{"compound": "MnGa2", "space_group": "P4/mmm", "system": "no spin", "method": "r²SCAN", "formation energy from the elements [eV per atom]": 0.2}
{"compound": "ZnAlAsS", "space_group": "R3m", "method": "HSEsol", "formation energy from the elements [eV per atom]": -0.8}
{"compound": "Rb3BP2", "space_group": "C2/c, monoclinic", "method": "r²SCAN", "formation energy from the elements [eV per atom]": -0.5}
{"compound": "CaSb2Te4", "space_group": "P-1, triclinic", "method": "r²SCAN+rVV10", "formation energy from the elements [eV per atom]": -0.6}
{"compound": "strontium iridium silicide SrIr2Si2", "space_group": "I4/mmm, tetragonal", "system": "spin polarisation off", "method": "r²SCAN", "formation energy from the elements [eV per atom]": -1.0}
{"compound": "Ti5B6", "space_group": "Cmmm", "method": "r²SCAN", "formation energy from the elements [eV per atom]": -1.0}
{"compound": "Cs2GeSe3", "space_group": "C2/m, monoclinic", "method": "r²SCAN+rVV10", "formation energy from the elements [eV per atom]": -1.1}
{"compound": "Ag3PSe4", "space_group": "Pmn2_1, orthorhombic", "method": "r²SCAN", "formation energy from the elements [eV per atom]": -0.2}
{"compound": "Bi2Mg4O9", "space_group": "P-3c1", "method": "HSE", "formation energy from the elements [eV per atom]": -1.8}
{"compound": "CsLi2Sb", "space_group": "Fm-3m", "method": "r²SCAN+rVV10", "formation energy from the elements [eV per atom]": -0.5}
{"compound": "barium vanadium oxide Ba2VO4", "space_group": "P2_1/c, monoclinic", "method": "r²SCAN", "formation energy from the elements [eV per atom]": -3.0}
{"compound": "beta-dicalcium silicate", "method": "r²SCAN", "formation energy from the elements [eV per atom]": -3.3, "measured": "formation enthalpy = -2255 kJ/mol (β (larnite), 298.15 K)"}